compound  functional  compressional wave velocity v_p [km s⁻¹]  shear sound velocity [km s⁻¹]  characteristic Debye temperature Θ [K]  experiment
daubréelite (iron chromium sulfide)  vdW-DF-cx  5.78  3.06  399  Debye temperature = 250 K (cubic spinel, Moessbauer Debye temperature, Moessbauer spectroscopy)